Computed values

HSE06+D3(BJ) gives trigonal Li₂TiBr₆ in P3̄1m (remark: doubtful) an electron effective mass of 3.22 m₀.
AM05 predicts that W3GaC2 in P63/mmc has an average volume per atom of 12.1 Å³/atom.
PBEsol predicts that tetragonal RuCu₃Al₄ in P4/mmm has an incompressibility of 153 GPa.
TM gives PtCu3 in Pm-3m (+2% biaxial strain in the (110) plane) a density of electronic states g(E) within roughly 0.2 eV on either side of the Fermi level of 0.462 states/eV per atom.